With r2SCAN meta-GGA, we obtain for SrThCu₂Ge₂ (P3̄m1) a formation enthalpy of -0.64 eV/atom. Calculations on RuCl₂F₅ (P1̄) with r2SCAN+rVV10 yield a formation enthalpy of -1.45 eV/atom. Calculations on RhPtCuGa (F-43m) with r2SCAN meta-GGA yield a formation enthalpy of -0.49 eV/atom. Calculations on Ni17Ge4Se4 (P4mm) with r2SCAN+rVV10 yield a formation enthalpy of -0.28 eV/atom.